Simulation summary

the reaction Ir(C2H4)2(Cp)* → Ir(C2H4)(Cp)* + C2H4* on Ir(211) precovered with 1.6 (Cp) per nm², 1.82 nm² cell
functional: rev-vdW-DF2
remark: this method missed its lab check on clean surfaces' barriers
transition-state energy referenced to the vapor-phase reactant: -2.53 eV

reaction Mo(CH2CHCH2)Cp(CO)2* → Mo(CH2CHCH2)(CO)2* + (Cp)* on Mo(321) precovered with 1.8 CH2CHCH2 per nm², 1.67 nm² of surface per periodic cell
functional: r2SCAN+rVV10//rev-vdW-DF2
remark: the same calculation in rev-vdW-DF2 missed its lab check on clean surfaces' barriers; the layer rearranges into a higher form than its reference, and a lower one may exist; the search may have missed a lower arrangement of the layer
transition-state energy referenced to the vapor-phase reactant: -5.16 eV
ETS(covered) − ETS(clean), both relative to the gas phase: 0.60 eV

reaction Ru(C6H6)(chd)* → Ru(C6H6)* + chd* on Ru(0001) precovered with 7.5 CO per nm², 1.59 nm² cell, chd: 1,3-cyclohexadiene
functional: rev-vdW-DF2
remark: this method missed its lab check on clean surfaces' barriers; the barrier may be too high, as the path starts above the reactants' lowest state; the path may rise further; any barrier to entering the layer is left out; only an estimate, as no saddle converged
transition-state energy referenced to the vapor-phase reactant: 0.20 eV

the reaction N2H4* → 2 NH2* on Rh(211) precovered with 2.8 CH2CHCH2 per nm², 1.07 nm² cell
functional: rev-vdW-DF2
remark: this method missed its lab check on clean surfaces' barriers; any barrier to entering the layer is left out
transition-state energy referenced to the vapor-phase reactant: -0.82 eV

the reaction Ti(N(CH3)2)3(Cp)* → Ti(N(CH3)2)2(Cp)* + N(CH3)2* on Si-terminated C54-TiSi2(111) precovered with 2.8 (Cp) per nm², 1.82 nm² cell
functional: RPBE//rev-vdW-DF2
transition-state energy referenced to the vapor-phase reactant: 2.67 eV